Calculated properties

At the r²SCAN level, Sb replacing P (9-fold site) in Co₆MgP₄ in P6̄m2 (substituted fraction x = 1/12) shows a lattice parameter along the a axis of 6.593 Å, a lattice constant c of 3.362 Å, an average nearest-neighbor distance at the 9-coordinate dopant site of 2.434 Å and a relative change in volume per atom of 3.593 %.
According to r²SCAN, Al substituting for Si (next to 2 Nb, 9 Si and 3 W) in Nb2WSi6 in C222 (16.7% Al) has a lattice parameter along the a axis of 4.757 Å, a lattice constant b of 8.284 Å, a lattice constant c of 6.586 Å, an average nearest-neighbor distance at the 14-coordinate dopant site of 2.842 Å and a relative change in volume per atom of 2.088 %.
According to r²SCAN, ordered Sn₀.₂Ge₀.₈ in Cm has a lattice parameter along the a axis of 13.71 Å, a lattice constant b of 4.139 Å and a lattice constant c of 10.16 Å.
According to r²SCAN, Cl substituting for S (4-fold site) in Sc3S4 in P-1 (1 in 16) has a lattice parameter along the a axis of 3.675 Å, a lattice constant b of 6.377 Å, a lattice constant c of 6.396 Å, an average nearest-neighbor distance at the 4-coordinate dopant site of 2.685 Å and a relative change in volume per atom of -0.129 %.
At the r²SCAN level, Hg replacing Ag in delafossite AlAgO₂ in R3̄m (substituted fraction x = 1/7) shows a lattice parameter along the a axis of 2.883 Å, a lattice constant c of 18.63 Å, an average nearest-neighbor distance at the 2-coordinate dopant site of 2.266 Å and a relative change in volume per atom of 1.504 %.
At the r²SCAN+D3(BJ) level, Se replacing S (site 2 of 5) in TaHf₂S₅Te in P1 (substituted fraction x = 1/20) (remark: doubtful: the cells may differ in a second way, such as a distortion that only some of them made, so their differences needn't come from the stated change) shows a lattice parameter along the a axis of 3.583 Å, a lattice constant b of 6.218 Å, a lattice constant c of 9.530 Å and a relative change in volume per atom of 1.106 %.
At the HSE06 level, As substituting for P in KGaPH in P3m1 (16.7% As) shows a lattice parameter along the a axis of 3.948 Å, a lattice constant c of 6.051 Å, an average nearest-neighbor distance at the 3-coordinate dopant site of 2.476 Å and a relative change in volume per atom of 1.121 %.
At the r²SCAN level, Ti replacing Si in akimotoite (MgSiO₃) (substituted fraction x = 1/14) shows a lattice parameter along the a axis of 4.757 Å, a lattice constant c of 13.58 Å, an average nearest-neighbor distance at the 6-coordinate dopant site of 1.937 Å and a relative change in volume per atom of 1.244 %.
According to r²SCAN, AgCoBa₂N in P4/mmm has a lattice parameter along the a axis of 5.794 Å and a lattice constant c of 3.530 Å.
According to PBEsol, Er replacing Ti in cubic TiS₂ in Fd3̄m (substituted fraction x = 1/16) has a lattice parameter along the a axis of 9.709 Å, an average nearest-neighbor distance at the 6-coordinate dopant site of 2.633 Å and a relative change in volume per atom of 2.809 %.
At the r²SCAN level, Au₂RbPSe₄ in I222 shows a lattice parameter along the a axis of 6.433 Å, a lattice constant b of 8.328 Å and a lattice constant c of 8.867 Å.
According to r²SCAN, Pt replacing Cu (site 3 of 3) in Zn₃Cu₂Ni in P3̄m1 (substituted fraction x = 1/12) has a lattice parameter along the a axis of 4.116 Å, a lattice constant c of 10.03 Å, an average nearest-neighbor distance at the 8-coordinate dopant site of 2.580 Å and a relative change in volume per atom of 0.984 %.